AM05 run on NbSiC2 in R3m finished: volume = 12.2 Å³/atom
r²SCAN run on WTe2, sheet finished: work function = 4.58 eV
WC run on hexagonal manganese monotelluride in P6_3/mmc, no. 194, biaxially strained by +2.4% in the (0001) plane finished: density of states within about 0.2 eV of the Fermi level = 1.174 states/eV per atom, mean Fermi velocity = 2.352 10⁵ m/s, spin polarisation near the Fermi level = -35.13 %, largest spin moment on one atom = 2.225 μB; vs experiment: unstrained MnTe (NiAs type, P63/mmc): ordered moment 5 μB (for Mn)
SevenNet-0 (machine-learned potential) run on Co2Ni2GeSi3 in Pm, +3% biaxial strain in the (001) plane finished: volume = 12.5 Å³/atom
PBE run on rhombohedral TaVCSi in R3m, no. 160, uniaxial strain ∥ [0001]: +2% finished: lattice constant a = 3.018 Å, lattice constant c = 19.87 Å, density = 8.647 g/cm³, mean distance to the nearest neighbour = 2.236 Å, shortest distance from C to its first shell of neighbours = 2.026 Å, longest distance from C to its first shell of neighbours = 2.175 Å
PBEsol run on LaSc2RuO6 in R3, +4.5% shear strain between [0001] and [1-100] finished: mean distance to the nearest neighbour = 2.056 Å, shortest distance from Ru to its first shell of neighbours = 2.010 Å, longest distance from Ru to its first shell of neighbours = 2.196 Å
PET-OMAD-S (machine-learned potential) run on PdAgCuSb in P3m1 finished: bulk modulus = 98 GPa
LDA run on InVTe3 in P3m1, +2% biaxial strain in the (0001) plane, other dimensions held finished: density of states within about 0.2 eV of the Fermi level = 0.665 states/eV per atom, spin polarisation near the Fermi level = 94.90 %, largest spin moment on one atom = 2.525 μB